DFT results

monoclinic hafnium dioxide, S replacing O complexed with Si replacing Hf (S_O–Si_Hf) | HSE (remark: the host may rearrange around S_O–Si_Hf(+8); S_O–Si_Hf(+8) may not be converged; S_O(+8) may not be converged; a level of S_O–Si_Hf may be missing) | binding energy (S_O^{8+} + Si_Hf^{0} -> (S_O-Si_Hf)^{8+}, isolated defects minus complex): 3.41 eV
β-Ga2O3 (C2/m), C on O's site next to Ge on Ga's site | HSE | binding energy (Fermi energy at mid-gap, isolated defects minus complex): -0.30 eV | binding energy (Fermi energy at the conduction band edge, isolated defects minus complex): 1.70 eV | binding energy (neutral defects, isolated defects minus complex): 1.64 eV